β-Si$_{3}$N$_{4}$(0001) with mixed NH$_{2}$ (6.0 per nm²) and NH (6.0 per nm²) termination, reaction N-H* + SiMe3(NMe2) → N-SiMe2(NMe2)* + CH4 (first ligand exchange), cell cross-section 1.50 nm² parallel to the surface
functional: r²SCAN+rVV10
net charge of the reacting N atom from Bader analysis of the transition state: -1.83 e
net charge of the reacting H atom from Bader analysis of the transition state: 0.43 e
net charge of the reacting Si atom from Bader analysis of the transition state: 3.01 e
net charge of the reacting C atom from Bader analysis of the transition state: -0.45 e